DFT-LDA predicts that GaCu$_3$Pd$_4$ (#65) (Cmmm atomic arrangement with 33% mixed pairs) has a density of states within about 0.4 eV of the Fermi level of 0.260 states/eV per atom.

SCAN gives CaSc2FeO6 (R-3) (remark: doubtful: it includes the strain energy of another functional's geometry) a formation energy of -2.96 eV/atom.

MACE-MPA-0 (machine-learned potential) gives GaPd$_4$Pt$_4$ (#139) an elastic constant C44 of 87.69 GPa, a Poisson's ratio (Hill average) of 0.374, a longitudinal speed of sound in a polycrystal of 4.202 km/s, a transverse speed of sound in a polycrystal of 1.882 km/s and an elastic Debye temperature of 254.7 K.

GGA-PBEsol predicts that Sn$_2$Te$_2$Se (#36) (uniaxially strained by -1.5% along [100]) has a lattice constant a of 4.083 Å, a lattice constant b of 23.81 Å, a lattice constant c of 5.957 Å, a density of 6.557 g/cm³, a mean distance to the nearest neighbour of 2.907 Å and a shortest distance from Se to its first shell of neighbours of 2.788 Å.

r²SCAN predicts that GaCuHf (#62) has a formation energy of -0.44 eV/atom.

HSE gives LiAgC2 (P-6m2) (-1.5% biaxial strain in the (0001) plane) a theoretical band gap of 2.31 eV.

r²SCAN predicts that Nb2Mo5 (C2/m) has a mean distance from the Nb site to its 8 nearest neighbours of 2.780 Å.

SevenNet-0 (machine-learned potential) gives AlCo$_2$Mo$_2$ (#71) a volume of 13.7 Å³/atom.

BLYP predicts that HfCaN$_2$ (#59) has a transverse speed of sound in a polycrystal of 2.157 km/s and an elastic Debye temperature of 285.3 K.

GGA-PBEsol gives In$_2$Cu$_2$Ca$_2$Ba (#166) a formation energy of -0.20 eV/atom.

rVV10 gives ordered ZrS$_{0.25}$Se$_{1.5}$Te$_{0.25}$ (#156) a lowest optical phonon at the zone centre (negative if imaginary) of 16.64 cm⁻¹.

GGA-PBEsol predicts that ordered CuI$_{0.75}$Cl$_{0.25}$ (#215) (under biaxial strain of -1% in the (001) plane) has a volume of 24.1 Å³/atom.